Simulation summary

| crystal | symmetry | system | functional | remark | result |
|---|---|---|---|---|---|
| interstitial O near the interface of SiO2 on Si0.75Ge0.25(001) strained to Si | - | 1.0 Å into the Si0.75Ge0.25 from interface 2, bonded to 2 Si at charge 0, Fermi level at the VBM of Si0.75Ge0.25, against O2 molecules | HSE06 | one site in one model; not checked against measurements | formation energy (charge 0) -3.78 eV |
| monoclinic ZrO₂ | - | complex formed by carbon substituting for oxygen and magnesium substituting for zirconium, charge -1, spin 1/2, on the O site with 3 Zr at a mean 2.09 Å, about C1 symmetry, nucleus: O with 4 Zr at 2.05 to 2.28 Å, 2.59 Å from the atom with the most spin | HSE06 | this charge is never the stable one | net p spin on the atom (in its PAW sphere) 0.013 electrons |
| hafnon (HfSiO₄) | - | complex formed by aluminum substituting for silicon and aluminum substituting for silicon, ground-state configuration in each charge state | DD-r2SCAN | not checked against measurements | lowest principal value of the elastic dipole (positive if it expands the crystal) (charge 0) 5.9 eV; middle principal value of the elastic dipole (positive if it expands the crystal) (charge 0) 12.0 eV; highest principal value of the elastic dipole (positive if it expands the crystal) (charge 0) 25.1 eV |
| WS2 | - | recoiling W atom, 2H polytype, bonded to 6 S, 150-atom cell at 0 K, at r2SCAN+rVV10's lattice, kicked along [-1 0.73 0.27 -0.02], 55° from pointing at a bonded neighbour, on a line that passes 0.8 Å from the W atom 3.1 Å ahead, one trajectory after a recoil of 51.4 eV | r2SCAN molecular dynamics | - | distance of the struck atom from its site (at 1058.75 fs) 1.22 Å; distance of the struck atom from its site (at 1586.44 fs) 2.17 Å |
| adsorbate-free W₂N(001) (tetragonal, β-Mo₂N prototype) | - | ordered monolayer of the amine C8H19N (R-NH2 → RNH2*, R = octyl), 3.64 molecules per square nanometre, with 2 in the computational cell | BEEF-vdW on rev-vdW-DF2 geometries | not checked against measurements; the uncoated surface has a lower, rebuilt form | reaction energy per molecule (from the uncoated surface and the gas, negative if favourable) -1.46 eV |
| free-standing (110)-cut membrane of rutile-structured TiO₂ (P42/mnm) comprising 6 cationic layers | - | Ta,N co-doped 2×1 cell, 1 Ta on Ti and 1 N on O per 38 Å² cell, bare, dopants in the outermost cation layer | PBEsol on r2SCAN+rVV10 geometries | the same calculation in r2SCAN+rVV10 missed its lab check | segregation energy from the film's middle (negative if favorable) -0.344 eV per Ta |
| TaN | P-62m | Mo migration by the vacancy mechanism, on Ta's site, paired with a vacancy of Ta | PBEsol on r2SCAN geometries | not checked against measurements; activation energies built on it missed their lab check | migration barrier (within the (001) plane) 4.42 eV; upper bound on the migration barrier (in all three dimensions) 5.30 eV; top of the highest hop in which the guest moves (above the lowest guest-vacancy pair) 3.90 eV |
| a-Ga-Zn-O (cation ratio Ga:Zn = 5:1) | - | Ga atom (bonded to 5 O; to 6 O without the defect; 3.93 Å from the defect) at an O vacancy (charge 0; the missing O was bonded to 1 Ga and 2 Zn; nearest metals Ga at 1.5 Å, Zn at 1.6 Å, Zn at 2.5 Å, Ga at 3.2 Å and Ga at 3.5 Å) | r2SCAN | not checked against measurements; a learned potential made the glass; with the core hole its sign may differ | initial-state Ga 1s binding-energy shift (relative to its element's mean in the defect-free film) 0.19 eV; initial-state Ga 1s binding-energy shift (relative to the same atom without the defect) -0.07 eV |
| amorphous In-Ga-Zn oxide (In:Ga:Zn = 4:2:3) | - | H on metal at an O vacancy holding one H (charge -1; with two electrons trapped on metals) | LAK on r2SCAN geometries | such values missed their lab check, which had only other elements; a learned potential made the glass; most sites may ionize in a larger cell; some sites include a lasting rearrangement of the glass; most sites are probably less stable than at charge +1 | size of the quadrupole coupling C_Q of ²H (mean over 23 sites) 0.061 MHz; size of the quadrupole coupling C_Q of ²H (lowest of 23 sites) 0.027 MHz; size of the quadrupole coupling C_Q of ²H (highest of 23 sites) 0.091 MHz; scatter (1σ) of the size of the quadrupole coupling C_Q of ²H (over 23 sites) 0.017 MHz; size of the quadrupole coupling C_Q of ²H (mean over the 3 sites where it's bonded to 1 Ga) 0.080 MHz; size of the quadrupole coupling C_Q of ²H (mean over the 5 sites where it's bonded to 1 Ga and 1 Zn) 0.066 MHz |
| cubic ZrN | Fm3̄m | relaxed [111] tensile loading at a fixed hydrostatic pressure of 8 GPa, with the pressurized crystal as the stress and strain reference | RPBE | past the first instability in r2SCAN | true tensile stress (at 37.5% tensile strain) 91.3 GPa; true tensile stress (at 40% tensile strain) 92.8 GPa; true tensile stress (at 42.5% tensile strain) 93.3 GPa; true tensile stress (at 45% tensile strain) 92.5 GPa; true tensile stress (at 47.5% tensile strain) 90.4 GPa |
| aqueous oxidation of the Si-H bond of Si-H at a corner of a ten-atom cage cut from silicon and capped with H, as on a (111) face (a cluster model of silicon) by H2O2 with F⁻ | - | microsolvated by 3 additional waters, 1 M etchant with its components preassociated, oxidation via a stepwise route | LC-ωPBE-D3(BJ)/SMD//B3LYP-D4 | this method missed its lab check; the change with temperature is unreliable | log10 of the Eyring rate per bond in s⁻¹ (80 °C, 1 mol/L of preassociated etchant) -11.8 |
| YAl3N4 | Cm | Mn on Al's site, an ordered alloy, on the 2a site with 4 N neighbours at a mean 1.95 Å | HSE06 | this method missed its lab check | highest stable charge 3 e; lowest stable charge -1 e |
| amorphous In-Ga oxide (In:Ga = 1:2) | - | 12 non-hydroxyl O atoms (those within 4 Å of the defect) at interstitial H (charge +1; as a hydroxyl; nearest metals Ga at 2.4 Å, In at 2.6 Å, In at 2.7 Å, In at 3.0 Å and Ga at 3.1 Å) | r2SCAN | not checked against measurements; a learned potential made the glass; without the cell's charged background, about 0.2 eV higher per unit of positive charge | mean initial-state O 1s binding-energy shift (relative to the same atoms without the defect) 0.12 eV |
| SiH₄ on Si-terminated NiSi₂(111) with 13.0 Ni atoms per nm² preadsorbed | - | A = 1.15 nm² | optB88-vdW//rev-vdW-DF2 | the same calculation in rev-vdW-DF2 missed its lab check on clean surfaces; it binds differently on the clean surface | change in adsorption energy from the clean surface (positive if weaker) -1.08 eV |
| otherwise H-covered AlN(0001) | - | reaction B(C2H5)3(g) + NH2* → NH(B(C2H5)2)* + C2H6(g) (exchange with a surface group; the two bonds swap partners) at a surface Al atom, H on three top atoms in four, a neighbouring Al bears H, 1.00 nm² cell | r2SCAN+rVV10 | not checked against measurements; the surface rearranged as it relaxed | reaction energy (from the separated reactants to the separated products) -1.42 eV; reaction energy (from the separated reactants to the adsorbed products, before desorption) -1.60 eV; desorption energy of the gaseous product 0.18 eV |
| a 3-atom Mg cluster on Rh(111) | - | lowest form found, unreacted with the surface | r2SCAN+rVV10 | this method missed its lab check; the slab's magnetism may be an artefact | binding energy per atom against isolated adatoms (positive if bound) -0.02 eV; energy to detach one atom as an isolated adatom 0.00 eV; energy per atom relative to the bulk metal -1.00 eV; binding energy per atom against free atoms (positive if bound) 2.81 eV |
| bare W(100) surface | - | one impact of a neutral 25 eV He atom, incidence along the surface normal, lateral distance 1.86 Å to one W at the top and 1.91 Å to another W at the top, slab temperature 0 K | PBEsol on r2SCAN geometries | not checked against measurements; one trajectory, not a mean | lasting energy change (of the relaxed slab holding the He and whatever left it, at rest, over the untouched slab and the free projectile) 5.86 eV |
| a (001) superlattice of perovskite SrTiO3 and SrZrO3 | - | 1 and 3 cation planes in turn, stress-free, space group Pc, pseudocubic axes a ≤ b | PBEsol | not checked against measurements; the cell is polar, so this may be a frozen ferroelectric's response; omits the quantum motion that keeps real SrTiO3 non-polar | ionic polarization from formal charges 7.6 μC/cm² |
| clean (0001) surface of β-Si₃N₄ | - | C atom (bonded to 2 H, O and C; C-O 1.41 Å, C-C 1.51 Å; one of 2 alike) of intact adsorbed Si(OEt)4, adsorbed at a surface density of 0.67 × 10¹⁴ per cm² | PBEsol ΔSCF on r2SCAN+rVV10 geometries | not checked against measurements; the surface is metastable, as it has a lower form; partly dissociated, with a bond stretched by over 18% | core-level C 1s binding-energy shift (relative to C bonded to 2 H, O and C in gaseous Si(OEt)4) 0.45 eV |
| OH/H-terminated Ge(100)-(2×1) (one of each per dimer, all OH on one side of the row) | - | etch step (*Ge)2(*GeH)Ge(OH) + HBr(g) → (*Ge)2GeBr(OH) + *GeH2 (HBr breaking the Ge-Ge dimer bond), at the Ge that loses its 2.51 Å bond, starting from O at 1.80 Å and Ge at 2.44, 2.45, 2.51 Å, 1.28 nm² surface cell | r2SCAN+rVV10 | - | change in the cell's outward dipole (at the transition state, from the surface before the step) -0.48 e Å; Hirshfeld charge of the reacting Br atom (at the transition state) -0.21 e; Hirshfeld charge of the reacting H atom (at the transition state) -0.04 e; change in the cell's outward dipole (with the products adsorbed, from the surface before the step) -0.06 e Å |
| Si on Ga's site with added H near the interface of Al2O3 on cation-terminated In0.5Ga0.5As(001) | - | In₀.₅Ga₀.₅As side, 3.7 Å from interface 1, i.e. the upper (001) face of In₀.₅Ga₀.₅As with cation termination meeting Al₂O₃ | HSE06 | one site in one model; shallow levels aren't counted; the passivant doesn't stay bonded at the defect; includes a wider rearrangement of the stack | stable charge with the Fermi level at the VBM of In0.5Ga0.5As 2 e; stable charge with the Fermi level at the CBM of In0.5Ga0.5As 0.00 e |
| bare Ru(0001) surface | - | one impact of a neutral 35 eV Ar atom, normal incidence, impact parameter 0.77 Å to a topmost Ru and 1.30 Å to a second Ru 2.0 Å below the top, T = 0 K, at maximum force on the projectile | r2SCAN molecular dynamics | one trajectory, not a mean | force on the projectile 73.8 eV/Å; distance from the projectile to the nearest Ru atom 1.47 Å; depth of the projectile (below the host's highest atom, negative above it) -1.09 Å; kinetic energy of the projectile 10.01 eV |
| bare Cu₂O (111) substrate | - | surface Cu atom (bonded to O, and to Cl of the adsorbate; 0.7 Å below the adsorbate-free surface's top heavy atom; Cu-O 1.85 Å, Cu-adsorbate Cl 2.10 Å) beside reacted SiCl4 (split into Cl3Si (on Cu and O) and Cl (on Cu)), adsorbed at a surface density of 0.81 × 10¹⁴ per cm² | PBEsol ΔSCF on r2SCAN+rVV10 geometries | its lab check passed, but had no case like this; another termination may be more stable; the surface is metastable, as it has a lower form; includes a rearrangement of the slab; its calibration, in a metal, may not carry over; other products may be lower; less sure for a transition metal in a compound | core-level Cu 2p3/2 binding energy (from the vacuum level of the adsorbate-free surface, calibrated to one measured line) 937.71 eV |
| zircon (ZrSiO₄) | - | hydrogen interstitial, charge 0, spin 1/2, about C1 symmetry, nucleus: O with 1 Si at 1.61 Å and 2 Zr at 2.21 to 2.22 Å, 2.22 Å from the atom with the most spin | PBEsol on HSE06 geometries | this charge is never the stable one | isotropic ¹⁷O hyperfine coupling a 5.62 MHz; axial ¹⁷O hyperfine coupling b (A∥ = a + 2b) -0.56 MHz; net spin on the atom (in its Voronoi cell) 0.023 electrons |